W substituting for Zn, with H added, near the a-HfO2/a-InGaZn4O7 interface, 0.3 Å deep in a-HfO2, measured from interface 1; hybrid DFT (HSE06) (remark: one site in one model; one charge is only metastable; the glass itself may hold the carrier; includes a wider rearrangement of the stack; this method missed its lab check); thermodynamic transition level ε(+3/+2) relative to the valence band maximum of amorphous InGaZn4O7: 3.29 eV